Within r²SCAN, the Ti-W compound TiW (R3, rhombohedral) is found to have a unit cell dimension a of 7.167 angstrom and a lattice parameter c of 8.776 angstrom.

Ag2GeIn2O6 (C2/m, monoclinic) was studied in r²SCAN, where its unit cell dimension a equals 5.443 angstrom, its lattice constant b equals 9.486 angstrom, its lattice parameter c equals 6.269 angstrom, its density equals 6.344 g/cm³, its mean nearest-neighbor separation equals 1.998 angstrom and its conventional unit-cell parameter β equals 96.71 deg.

Br6PoRb2 (I4/m, tetragonal) was studied in HSE, where its unit cell dimension a equals 7.781 angstrom and its lattice parameter c equals 11.46 angstrom.

Within r²SCAN, a Bi atom occupying a Se lattice site (site 3 of 3) in Cs2La2SSe3 (P3m1, trigonal) (site fraction 1/12) is found to have a unit cell dimension a of 4.452 angstrom, a lattice parameter c of 16.79 angstrom, a mean dopant–neighbour distance over the 3 closest atoms of 3.309 angstrom and a volume change per atom of 1.623 %.

Within r²SCAN, Be substituting for Ir in IrSn (P-3m1) (1 in 18) is found to have a unit cell dimension a of 4.028 angstrom, a lattice parameter c of 5.530 angstrom, a mean dopant–neighbour distance over the 8 closest atoms of 2.703 angstrom and a volume change per atom of 0.035 %.

Within r²SCAN, Al substituting for Zn (site 1 of 5) in HgZn5Se6 (P1) (1 in 20) is found to have a unit cell dimension a of 4.060 angstrom, a lattice constant b of 6.669 angstrom, a lattice parameter c of 10.83 angstrom, a mean dopant–neighbour distance over the 4 closest atoms of 2.433 angstrom and a volume change per atom of 0.967 %.

Within r²SCAN, Li4OsH6 (lithium osmium hydride) (R-3c, rhombohedral) is found to have a unit cell dimension a of 8.201 angstrom and a lattice parameter c of 10.08 angstrom.

HfMoN (hafnium molybdenum nitride) (P4/nmm, tetragonal) was studied in r²SCAN, where its unit cell dimension a equals 3.179 angstrom, its lattice parameter c equals 7.802 angstrom, its density equals 12.15 g/cm³, its mean nearest-neighbor separation equals 2.230 angstrom and its shortest nearest-neighbor distance equals 2.220 angstrom.

Within r²SCAN, Ni substituting for Cu in NaCu3V4O12 (Im-3) (1 in 6) is found to have a unit cell dimension a of 7.224 angstrom, a mean dopant–neighbour distance over the 4 closest atoms of 1.955 angstrom and a volume change per atom of 0.680 %.

Within r²SCAN, CS3Te3Y8 (R-3m, rhombohedral) is found to have a unit cell dimension a of 7.983 angstrom and a lattice parameter c of 20.99 angstrom.

Within GGA-PBEsol, Ba2BiTaO6 (barium bismuth tantalum oxide) (C2/m, monoclinic) is found to have a unit cell dimension a of 10.39 angstrom, a lattice constant b of 6.008 angstrom and a lattice parameter c of 6.086 angstrom.

Within r²SCAN, Sc3Si (scandium silicide) (Pnma, orthorhombic) is found to have a unit cell dimension a of 7.204 angstrom, a lattice constant b of 8.483 angstrom, a lattice parameter c of 5.728 angstrom, a density of 3.092 g/cm³, a mean nearest-neighbor separation of 2.732 angstrom and a shortest nearest-neighbor distance of 2.725 angstrom.

Within r2SCAN+D3(BJ), NbS6Se2W3 (Amm2, orthorhombic) is found to have a unit cell dimension a of 25.07 angstrom, a lattice constant b of 3.231 angstrom, a lattice parameter c of 5.594 angstrom, a density of 7.291 g/cm³, a mean nearest-neighbor separation of 2.452 angstrom and a mean Nb–neighbor distance (6 nearest neighbors) of 2.554 angstrom.

Within GGA-PBEsol, BiFO2Pb (P2_1/m, monoclinic) is found to have a unit cell dimension a of 6.565 angstrom, a lattice constant b of 3.840 angstrom and a lattice parameter c of 7.685 angstrom.

A Ti atom occupying a Mn lattice site in Rb2MnF5 (rubidium manganese fluoride) (P4/mmm, tetragonal) (site fraction 1/4) was studied in r²SCAN, where its unit cell dimension a equals 6.127 angstrom, its lattice parameter c equals 4.111 angstrom, its mean dopant–neighbour distance over the 6 closest atoms equals 1.878 angstrom and its volume change per atom equals 2.467 %.

Within GGA-PBEsol, a (100)-oriented film of BiNY2 (with a thickness of about 11 Å, orientation given in the ordered crystal's own axes) is found to have a unit cell dimension a of 4.508 angstrom, a lattice constant b of 8.929 angstrom, a mean nearest-neighbor separation of 2.452 angstrom and a vertical distance between the top and bottom atoms of 9.286 angstrom.

the Ti-Ta-Ir compound Ti5TaIr2 (P-4m2, tetragonal) was studied in r²SCAN, where its unit cell dimension a equals 5.027 angstrom and its lattice parameter c equals 5.004 angstrom.

Within GGA-PBEsol, rock-salt columbium carbide is found to have a unit cell dimension a of 4.450 angstrom. When it is measured, a = 4.47 Å (fcc, 298 K).

Sb substituting for Mo (site 2 of 3) in TaMo3Se6Te2 (P3m1) (1 in 9) was studied in r2SCAN+rVV10, where its unit cell dimension a equals 3.460 angstrom, its lattice parameter c equals 26.40 angstrom, its mean dopant–neighbour distance over the 6 closest atoms equals 2.754 angstrom and its volume change per atom equals 2.796 %.

Ni substituting for Cu in RuCo5Cu2 (P-6m2) (25% Ni) was studied in GGA-PBEsol, where its unit cell dimension a equals 2.507 angstrom, its lattice parameter c equals 16.25 angstrom, its mean dopant–neighbour distance over the 12 closest atoms equals 2.504 angstrom and its volume change per atom equals -0.687 %.

A Ru atom occupying a W lattice site in D019 Ir3W (P6_3/mmc, hexagonal) (site fraction 1/6) was studied in r²SCAN, where its unit cell dimension a equals 5.505 angstrom, its lattice parameter c equals 4.386 angstrom, its mean dopant–neighbour distance over the 12 closest atoms equals 2.733 angstrom and its volume change per atom equals -0.369 %.

Within r²SCAN, a B atom occupying a N lattice site (site 4 of 8) in Ti2Mo5CrN8 (titanium molybdenum chromium nitride) (P3m1, trigonal) (12.5% B-doped) is found to have a unit cell dimension a of 2.856 angstrom, a lattice parameter c of 22.31 angstrom, a mean dopant–neighbour distance over the 6 closest atoms of 2.171 angstrom and a volume change per atom of 1.634 %.

Within GGA-PBEsol, the Ti-Ta-Co-Ni compound TiTaCo4Ni2 (Pmm2, orthorhombic) is found to have a unit cell dimension a of 3.580 angstrom, a lattice constant b of 3.618 angstrom, a lattice parameter c of 7.059 angstrom, a density of 10.57 g/cm³, a mean nearest-neighbor separation of 2.498 angstrom and a mean Ta–neighbor distance (12 nearest neighbors) of 2.541 angstrom.

Within r²SCAN, a Zn atom occupying a Ni lattice site (site 1 of 2) in T′-La-438 (site fraction 1/6) is found to have a unit cell dimension a of 3.984 angstrom, a lattice parameter c of 26.06 angstrom, a mean dopant–neighbour distance over the 4 closest atoms of 1.997 angstrom and a volume change per atom of 1.758 %.